Simulation summary

| Formula | Space group | Functional | Remark | Formation energy [eV/atom] |
|---|---|---|---|---|
| Si3C2Ge | No. 8 | DFT (PBEsol) | - | 0.48 |
| barium iron zirconium oxide BaFe2ZrO6 | No. 146 | DFT (PBEsol) | - | -2.24 |
| scandium yttrium nitride Sc2YN3 | No. 164 | PW91 | doubtful: it includes the strain energy of another functional's geometry | -1.85 |
| Na3SI | No. 221 | PBE+D3(BJ) | - | -1.28 |
| intermetallic LaPt5 | No. 191 | AM05 | doubtful: it includes the strain energy of another functional's geometry | -0.72 |
| intermetallic Ir2NiAgAl4 | No. 65 | DFT (PBEsol) | - | -0.63 |
| TaPtS4 | P2/m | r2SCAN meta-GGA | doubtful: it includes the strain energy of another functional's geometry | -0.69 |
| BSbO4 | I41/amd | r2SCAN+D3(BJ) | - | -1.84 |
| Cd2Hg2SeTe3 | Cm | PET-OMAD-S (machine-learned potential) | - | -0.28 |
| LiNb2O5 | Cmmm | MACE-MPA-0 (machine-learned potential) | - | -2.52 |
| Ga2NP | No. 164 | r2SCAN meta-GGA | doubtful: it includes the strain energy of another functional's geometry | 0.32 |
| lutetium lanthanum boride Lu3LaB | No. 221 | MACE-MPA-0 (machine-learned potential) | - | 0.00 |